Within PBEsol+SOC, FeW2B2 in P4/mbm is found to have a density of electronic states g(E) within roughly 0.4 eV on either side of the Fermi level of 0.522 states/eV per atom, a largest on-site spin moment of 1.528 μ_B and a largest magnitude of the atomic orbital moment μ_L of 0.109 μ_B.
Within HISS, NbZrHf2N4 in P-6m2 is found to have a density of electronic states g(E) within roughly 0.2 eV on either side of the Fermi level of 0.311 states/eV per atom.